Calculated properties

| Compound | Symmetry | System | Method | Minimum Cl-Ni distance [angstrom] | Minimum Cl-Si distance [angstrom] | Cl–vacancy distance (vacancy on the nearest ideal Si site) [angstrom] |
|---|---|---|---|---|---|---|
| NiSi | Pnma | Cl migration by the interstitial mechanism, at rest Cl takes a site of Si and pushes that atom out, at the highest saddle for diffusion within the (001) plane, Cl next to 6 Ni and 2 Si, host Si displaced off the lattice sites | r²SCAN | 2.18 | 2.61 | 0.43 |